Computed values

1. tetradymite-type Bi₂Te₂Se: vdW-DF-cx step in the vacuum level across a free layer 0.00 eV
2. α-GeSe [Pnma]: r2SCAN+D4 step in the vacuum level across a free layer 0.00 eV